crystal  method  remark  result
H-phase Ti<sub>2</sub>AlN (0001) on top of hexagonal CdSe (0001)B, fit 2  r2SCAN+rVV10 with HSE06 band edges  this method failed a lab check: a barrier's change between two metals on one substrate  Schottky barrier Φ<sub>n</sub> -0.00179 eV; Schottky barrier Φ<sub>p</sub> 1.46 eV
orthorhombic Cu<sub>2</sub>SnTe<sub>3</sub> (101) with a CaF2-type NiSi<sub>2</sub> (111) overlayer  r2SCAN+rVV10  -  separation work 1.20 J/m²; shortest nearest-neighbour distance across the interface 2.41 Å; Φ(film) − Φ(substrate) 0.103 eV
P63/mmc Na3P(0001) on Cmcm SnSe(010)  r2SCAN+rVV10  -  separation work 0.564 J/m²; shortest nearest-neighbour distance across the interface 2.67 Å; interfacial dipole shift -1.94 eV
cubic Mo<sub>3</sub>Ga (100) with a cubic CoSi<sub>2</sub> (110) overlayer  r2SCAN+rVV10  -  separation work 3.85 J/m²; shortest nearest-neighbour distance across the interface 2.28 Å; Φ(film) − Φ(substrate) 0.781 eV
Ru on AlSb(110)  r2SCAN  -  energy per unit interface area 0.886 J/m²
tetragonal KrF<sub>2</sub> (112)/cubic BaSnO<sub>3</sub> (110)  r2SCAN+rVV10 with HSE06 band edges  -  valence band offset ΔE<sub>v</sub> (positive if lower in the substrate) -1.63 eV; conduction band offset ΔE<sub>c</sub> (positive if lower in the substrate) 0.433 eV
trigonal BaSb<sub>2</sub>O<sub>6</sub> (10-11) with a hexagonal LiPd (10-11) overlayer  r2SCAN+rVV10  this method failed a lab check: work of separation  separation work 1.92 J/m²
cubic TaC (100) on top of tetragonal Ca<sub>2</sub>ZnN<sub>2</sub> (001)  r2SCAN+rVV10 with HSE06 band edges  this method failed a lab check: a barrier's change between two metals on one substrate  Schottky barrier Φ<sub>n</sub> 0.642 eV; Schottky barrier Φ<sub>p</sub> 0.957 eV
Cr<sub>3</sub>Rh electrode on ZrO<sub>2</sub>  r2SCAN  a learned potential made the glass  vacuum WF of the gate electrode with the dielectric removed 4.20 eV; work per unit area to separate the interface without relaxation 3.00 J/m²
P4/mmm MnPt(001) on Fm-3m GdSb(100)  r2SCAN+rVV10  -  separation work 2.58 J/m²; shortest nearest-neighbour distance across the interface 2.70 Å; Φ(film) − Φ(substrate) 1.05 eV
hexagonal BN (0001) with a cubic CoSi<sub>2</sub> (111) overlayer  r2SCAN+rVV10  this method failed a lab check: work of separation  separation work 0.372 J/m²
tetragonal TlInTe<sub>2</sub>  r2SCAN  -  net magnetic moment μ 0.00 μB/atom
orthorhombic Mg<sub>2</sub>SiO<sub>4</sub> (101)/hexagonal ZnO (10-10)  r2SCAN+rVV10 with HSE06 band edges  -  valence band offset ΔE<sub>v</sub> (positive if lower in the substrate) -0.920 eV; conduction band offset ΔE<sub>c</sub> (positive if lower in the substrate) 3.34 eV
tetragonal SnO<sub>2</sub> (100) with a cubic ZnSe (110) overlayer  r2SCAN+rVV10  -  separation work 0.465 J/m²; shortest nearest-neighbour distance across the interface 2.03 Å; interfacial dipole shift -0.465 eV
2D heterostructure PtSTe/WSe<sub>2</sub>  r2SCAN+rVV10 with HSE06 band edges  this method failed a lab check: barrier for holes  valence band offset ΔE<sub>v</sub> (positive if lower in the top layer) -0.250 eV
cubic Ag<sub>2</sub>O (110) with a tetragonal Nb<sub>4</sub>O<sub>5</sub> (100) overlayer  r2SCAN+rVV10  this method failed a lab check: work of separation  separation work 4.69 J/m²